{"formula": "Rb2K2SeTe", "sg": "R3m, No. 160", "xc": "r²SCAN+D3(BJ)", "remark": "doubtful", "hole mass (harmonic mean over directions) [m_e]": 2.675}
{"formula": "Zn2MgS3", "sg": "P3m1, No. 156", "xc": "PBEsol", "hole mass (harmonic mean over directions) [m_e]": 0.436, "shear modulus (Hill average) [GPa]": 26.55, "Young's modulus (Hill average) [GPa]": 70.75, "elastic constant C11 [GPa]": 114.5, "elastic constant C12 [GPa]": 51.14}
{"formula": "Pb3HgS4", "sg": "P-43m, No. 215", "xc": "N12-SX", "hole mass (harmonic mean over directions) [m_e]": 0.839}
{"formula": "HfZnLa2O6", "sg": "R-3, No. 148", "xc": "PBEsol+U", "remark": "doubtful", "hole mass (harmonic mean over directions) [m_e]": 1.274}